{"compound": "InGaZnO₄", "space_group": "P2/m", "system": "Zn-on-In antisite defect (Zn_{In}), Ga and Zn ordered in rows, charge +1, spin 1, on the In site with 6 O at a mean 2.19 Å, about Cs symmetry, nucleus: In with 6 O at 2.15 to 2.24 Å, 2.24 Å from the atom with the most spin, mean of 2 alike", "method": "PBEsol on HSE06 geometries", "e²Qq/h of ¹¹⁵In [MHz]": 143, "spin density integrated over the atom's Voronoi cell [electrons]": -0.002}
{"compound": "bixbyite In₂O₃", "space_group": "Ia3̄", "system": "Ge on the In site neighboring a F interstitial defect (Ge_{In}–Fᵢ), charge +1, spin 1/2, on the In site with 6 O at a mean 2.18 Å, about C1 symmetry, nucleus: In with 6 O at 2.12 to 2.31 Å, 4.45 Å from the atom with the most spin", "method": "HSE06", "remark": "a lower, rearranged state exists", "e²Qq/h of ¹¹⁵In [MHz]": 177, "quadrupole asymmetry parameter": 0.62, "spin density integrated over the atom's Voronoi cell [electrons]": 0.002, "l = 0 projected spin population in the atom's PAW sphere [electrons]": -0.001, "p-projected spin magnetization within the atom's PAW sphere [electrons]": 0.001, "d-orbital spin population in the atom's PAW sphere [electrons]": 0.003}